DFT results

SnGe3SeTe3 in Cm, neutral Te vacancy (next to 4 Ge and 2 Sn), 48-atom cell
functional: HSEsol
remark: doubtful
theoretical widest gap near the Fermi level: 0.241 eV
theoretical gap between filled and empty levels: 0.241 eV

orthorhombic Cu₂ZnSiS₄ in #31, As_Si, 1 in 4
functional: hybrid DFT (HSE06)
lattice constant a: 7.413 Å
lattice constant b: 6.513 Å
lattice constant c: 6.181 Å
mean distance from the doped site to its 4 nearest neighbours: 2.339 Å
change in volume per atom: 1.781 %